When the point defect Si(C) in 3C-silicon carbide (F-43m) (3C polytype, charge +1, spin 1/2, about Cs symmetry, nucleus: C with 4 Si at 1.85 to 1.91 Å, 3.15 Å from the atom with the most spin, mean of 2 alike) is calculated with HSE06, the principal ¹³C hyperfine value (smallest in size) is 4.05 MHz, the principal ¹³C hyperfine value (middle in size) is 4.44 MHz, the principal ¹³C hyperfine value (largest in size) is 27.3 MHz and the core-polarization part of the isotropic ¹³C hyperfine coupling is -8.49 MHz.
When the point defect Cr(C) in cubic diamond (carbon) (charge 0, spin 1, about Td symmetry, nucleus: C with 4 C at 1.52 to 1.55 Å, 3.92 Å from the atom with the most spin, mean of 12 alike) is calculated with HSE06, the principal ¹³C hyperfine value (smallest in size) is -0.24 MHz, the principal ¹³C hyperfine value (middle in size) is -0.86 MHz, the principal ¹³C hyperfine value (largest in size) is -1.00 MHz and the core-polarization part of the isotropic ¹³C hyperfine coupling is 0.12 MHz.